DFT results

With r2SCAN-D4//PBE0-D3(BJ), we obtain for the gas-phase reaction Hf(NH2)(OMe)3 → Hf(OMe)3 + NH2 (remark: not checked against measurements) a bond-breaking enthalpy at 298 K of 406.7 kJ/mol.
Calculations on the gas-phase reaction GaMe2(iPr-amd) → GaMe2 + iPr-amd (iPr-amd: N,N'-diisopropylacetamidinato) with PBE0-D3(BJ) (remark: not checked against measurements) yield a bond-breaking enthalpy at 298 K of 403.1 kJ/mol and a reaction entropy ΔS_r (298 K, 1 bar) of 199 J/(mol K).
With ωB97M(2)//PBE0-D3(BJ), we obtain for the gas-phase reaction Zn(OtBu)2 → Zn(OtBu) + OtBu (remark: not checked against measurements) a bond-breaking enthalpy at 298 K of 367.1 kJ/mol.
With ωB97M-V//PBE0-D3(BJ), we obtain for the gas-phase reaction ZrF4(NH3) → ZrF4 + NH3 (remark: not checked against measurements) a bond-breaking enthalpy at 298 K of 93.4 kJ/mol, a Gibbs energy change on reaction at 298 K and 1 bar of 56 kJ/mol, a Gibbs energy change on reaction at 500 K and 1 bar of 29 kJ/mol and a Gibbs energy change on reaction at 700 K and 1 bar of 3 kJ/mol.
With r2SCAN-D4//PBE0-D3(BJ), we obtain for the gas-phase reaction Ti(NEtMe)(OMe)3 → Ti(OMe)3 + NEtMe (remark: not checked against measurements) a bond-breaking enthalpy at 298 K of 292.5 kJ/mol.
Calculations on the gas-phase reaction Sn(OMe)2 → Sn(OMe) + OMe with ωB97M(2)//PBE0-D3(BJ) (remark: not checked against measurements) yield a bond-breaking enthalpy at 298 K of 346.4 kJ/mol.
With CCSD(T)//PBE0-D3(BJ), we obtain for the gas-phase reaction HfH(NMe2)3 → HfH(NMe2)2 + NMe2 (remark: not checked against measurements) a bond-breaking enthalpy at 298 K of 420.7 kJ/mol.
With CCSD(T)//PBE0-D3(BJ), we obtain for the gas-phase reaction BCl2(acac) → BCl(acac) + Cl (acac: acetylacetonato) (remark: not checked against measurements) a bond-breaking enthalpy at 298 K of 315.2 kJ/mol.
Calculations on the gas-phase reaction SiMe3(NHSiMe3) → SiMe3 + NHSiMe3 with PBE0-D3(BJ) (remark: not checked against measurements) yield a bond-breaking enthalpy at 298 K of 461.9 kJ/mol and a reaction entropy ΔS_r (298 K, 1 bar) of 199 J/(mol K).
Calculations on the gas-phase reaction SnCl2(NH2Me) → SnCl2 + MeNH2 with ωB97M(2)//PBE0-D3(BJ) (remark: not checked against measurements) yield a bond-breaking enthalpy at 298 K of 105.3 kJ/mol.
Calculations on the gas-phase reaction B(NMe2)(OH)2 → B(NMe2)(OH) + OH with ωB97M(2)//PBE0-D3(BJ) (remark: not checked against measurements) yield a bond-breaking enthalpy at 298 K of 598.5 kJ/mol.
Calculations on the gas-phase reaction Hf(OMe)4(SMe2) → Hf(OMe)4 + Me2S with r2SCAN-D4//PBE0-D3(BJ) (remark: not checked against measurements) yield a bond-breaking enthalpy at 298 K of 42.6 kJ/mol.
With r2SCAN-D4//PBE0-D3(BJ), we obtain for the gas-phase reaction Si(OMe)3(OPh) → Si(OMe)3 + OPh (remark: not checked against measurements) a bond-breaking enthalpy at 298 K of 414.5 kJ/mol.
Calculations on the gas-phase reaction Mg(iPr-fmd)2 → Mg(iPr-fmd) + iPr-fmd (iPr-fmd: N,N'-diisopropylformamidinato) with r2SCAN-D4//PBE0-D3(BJ) (remark: not checked against measurements) yield a bond-breaking enthalpy at 298 K of 420.4 kJ/mol.
With CCSD(T)//PBE0-D3(BJ), we obtain for the gas-phase reaction In(iPrCp) → In + iPrCp (remark: not checked against measurements; spin-orbit coupling is treated only roughly) a bond-breaking enthalpy at 298 K of 306.2 kJ/mol.
Calculations on the gas-phase reaction ZrCp2F2 → ZrCp2F + F with PBE0-D3(BJ) (remark: not checked against measurements) yield a bond-breaking enthalpy at 298 K of 561.6 kJ/mol and a reaction entropy ΔS_r (298 K, 1 bar) of 155 J/(mol K).